Calculated properties

a-InGaO (In:Ga = 1:5), O atom (neighbours Ga at 1.86 Å (which has 5 O), Ga at 1.89 Å (3 O), In at 2.11 Å (5 O); 2.44 Å from the defect) at an O vacancy (charge 0; the missing O was bonded to 3 Ga; nearest metals Ga at 1.4 Å, Ga at 1.6 Å, Ga at 2.8 Å, Ga at 3.2 Å and Ga at 3.4 Å) by HSE06 ΔSCF on r2SCAN geometries (remark: not checked against measurements; a learned potential made the glass) => core-level O 1s binding-energy shift (relative to its element's mean in the defect-free film) -0.15 eV